DFT results

We ran LAK on a nanosheet of ordered GaTe0.5Se0.5 (P-3m1, #164) (2 layers) and found that its electron affinity (EA) is 4.03 eV.
We ran PBE on the (11-20) SnSi2Ge3 surface (P3m1, #156) (4.1 Å film, hydrogen-capped) and found that its electron affinity (EA) is 3.13 eV.
When a (100) thin film of SiO2 (about 8 Å thick) is calculated with r²SCAN, the electron affinity (EA) is 3.55 eV.
When the (100) surface of ZrO2 (Pca21) (7.9 Å film) is calculated with r2SCAN0, the electron affinity (EA) is 2.85 eV. Experiment gives ZrO2 (phase not stated) an electron affinity of 2.5 eV.
When the (010) Cd3S2Se surface (Imm2, #44) (12.6 Å film) is calculated with TPSS, the electron affinity (EA) is 4.34 eV.
We ran r²SCAN on the (11-20) InAlYN3 surface (P3m1, #156) (4.8 Å film) and found that its electron affinity (EA) is 3.43 eV.
We ran PBEsol on the (100) TaYO4 surface (I-4m2, #119) (8.0 Å film) and found that its electron affinity (EA) is 3.10 eV.
We ran LAK on the (10-10) wurtzite AlN surface (P63mc, #186) (13.5 Å film) and found that its electron affinity (EA) is 2.73 eV. In the lab, AlN (wurtzite, P63mc) shows an electron affinity of 1.9 eV (298 K).
We ran optB86b-vdW on a nanosheet of ε-GaTe (3 layers) and found that its electron affinity (EA) is 4.15 eV.
We ran PBE on the (10-10) 2H-AlP surface (16.8 Å film) and found that its electron affinity (EA) is 3.85 eV.
When the (110) CsCl-type CsI surface (Pm-3m, #221) (6.4 Å film) is calculated with PBEsol, the electron affinity (EA) is 1.50 eV. In the lab, CsI (Pm-3m) shows an electron affinity of 0.1 eV.
We ran PBEsol+D3 on the (11-20) ordered Mg0.5Cd0.25Zn0.25O surface (P3m1, #156) (8.4 Å film) and found that its electron affinity (EA) is 3.94 eV.
We ran PBEsol on the (100) ordered Ge0.5Si0.5O2 surface (Cmmm, #65) (12.1 Å film) and found that its electron affinity (EA) is 5.20 eV.
When the (11-20) surface of GaAl2AsSb2 (P3m1) (4.3 Å film) is calculated with HSE06@PBE, the electron affinity (EA) is 3.41 eV.
When the (101) surface of Li2PdH4 (I4/mmm) (11.0 Å film) is calculated with LDA, the electron affinity (EA) is 4.12 eV.
We ran PBEsol on a nanosheet of HfSSe (Cm, #8) (1 layer) and found that its electron affinity (EA) is 5.06 eV.